First-principles data

At the r2SCAN+rVV10 level, AlSiTe3 (P-31m) shows a shear modulus G of 18.2 GPa, a Young's modulus E of 45.3 GPa, a negative ratio of transverse to axial strain of 0.25, a calculated density of 4.99 g/cm^3, an incompressibility K of 23.4 GPa and an AU of 4.5.

At the r²SCAN level, Y3MgSc3S8 (R-3m, No. 166) shows a shear modulus G of 56.9 GPa, a Young's modulus E of 141 GPa, a negative ratio of transverse to axial strain of 0.24, a calculated density of 3.71 g/cm^3, an incompressibility K of 89.1 GPa and an AU of 0.72.

According to r2SCAN+U, MnGeF6 (P21/c) has a shear modulus G of 25.6 GPa, a Young's modulus E of 57.3 GPa, a negative ratio of transverse to axial strain of 0.12, a calculated density of 3.81 g/cm^3, an incompressibility K of 23.9 GPa and an AU of 3.4.

According to r2SCAN+rVV10, niobium(V) oxytriiodide (NbOI3) (C2, No. 5) has a shear modulus G of 11.1 GPa, a Young's modulus E of 27.5 GPa, a negative ratio of transverse to axial strain of 0.24, a calculated density of 5.19 g/cm^3, an incompressibility K of 15.8 GPa and an AU of 1.6.

According to r2SCAN+rVV10, Ca2LaZn2Ge2 (R-3m, No. 166) has a shear modulus G of 29.2 GPa, a Young's modulus E of 72.3 GPa, a negative ratio of transverse to axial strain of 0.24, a calculated density of 4.51 g/cm^3, an incompressibility K of 42.8 GPa and an AU of 2.2.

At the r2SCAN+rVV10 level, C7H4N2O2Se (P21) shows a shear modulus G of 5.7 GPa, a Young's modulus E of 15.0 GPa, a negative ratio of transverse to axial strain of 0.32, a calculated density of 2.03 g/cm^3, an incompressibility K of 13.0 GPa and an AU of 2.6.

At the r²SCAN level, La3Ni2Ga4 (C2/m, No. 12) shows a shear modulus G of 33.3 GPa, a Young's modulus E of 86.3 GPa, a negative ratio of transverse to axial strain of 0.29, a calculated density of 6.95 g/cm^3, an incompressibility K of 66.6 GPa and an AU of 0.42.

At the r²SCAN level, Ba2Rh3IrSn4 (P-4m2, No. 115) shows a shear modulus G of 28.6 GPa, a Young's modulus E of 77.7 GPa, a negative ratio of transverse to axial strain of 0.36, a calculated density of 8.91 g/cm^3, an incompressibility K of 91.1 GPa and an AU of 0.49.

According to r²SCAN, Sr3Zn7Al2 (R-3m, No. 166) has a shear modulus G of 25.5 GPa, a Young's modulus E of 65.8 GPa, a negative ratio of transverse to axial strain of 0.29, a calculated density of 5.23 g/cm^3, an incompressibility K of 51.7 GPa and an AU of 0.24.

According to r²SCAN, Sr2Au4Ga3Sn (P-4m2, No. 115) has a shear modulus G of 24.4 GPa, a Young's modulus E of 66.0 GPa, a negative ratio of transverse to axial strain of 0.35, a calculated density of 9.62 g/cm^3, an incompressibility K of 74.8 GPa and an AU of 0.49.

According to r²SCAN, Y2Te4SO14 (P-1, No. 2) has a shear modulus G of 27.7 GPa, a Young's modulus E of 70.9 GPa, a negative ratio of transverse to axial strain of 0.28, a calculated density of 5.17 g/cm^3, an incompressibility K of 50.2 GPa and an AU of 1.3.

At the r²SCAN level, Ca4Au3Sn (R-3m, No. 166) shows a shear modulus G of 25.8 GPa, a Young's modulus E of 66.0 GPa, a negative ratio of transverse to axial strain of 0.28, a calculated density of 7.33 g/cm^3, an incompressibility K of 50.4 GPa and an AU of 0.18.